* EuO4S (I41/a): PBE0 DFT-PBE0 energy gap Eg 5.06 eV
* AsK2O5V (Pm): PBE0 DFT-PBE0 energy gap Eg 3.42 eV
* CaCoF4 (P2/c): PBE0 DFT-PBE0 energy gap Eg 6.36 eV
* CaCs2H4 (I4/mmm): PBE0 DFT-PBE0 energy gap Eg 4.79 eV